Calculated properties

r²SCAN+rVV10 run on otherwise Cl-passivated Si(001)-(2 × 1) surface, reaction B(CH3)3(g) → B(CH3)2* + CH3* (dissociative adsorption) at the two atoms of one dimer (bare Si and bare Si), simulation cell of area 2.36 nm² finished: outward dipole change Δμ per cell (TS − initial surface) = 0.34 e Å, Hirshfeld charge at the TS geometry of the B atom taking part in the reaction = 0.14 e, Hirshfeld charge at the TS geometry of the C atom taking part in the reaction = -0.17 e, change in the supercell dipole normal to the surface (positive outward), products adsorbed vs. before the step = 0.35 e Å
r²SCAN+rVV10 run on (100)-oriented Si0.5Ge0.5 with every surface dimer passivated as Si–OH and Ge–H, on alternate sides of the dimer row, etch step (*Ge)2(*GeH)Si(OH) + HF(g) + HF(g) → (*Ge)2SiF(OH) + *GeH2 + HF(g) (HF breaking the Si-Ge dimer bond, with a second HF as the proton's relay), Si center, neighbors before reaction O (1.66 Å), Ge (2.39 Å), Ge (2.39 Å) and Ge (2.46 Å), scission of the 2.46 Å bond, 1.22 nm² cell (remark: one random arrangement of the alloy) finished: post-reaction outward dipole of the simulation cell minus that of the pre-reaction surface (any gas-phase product excluded) = -0.02 e Å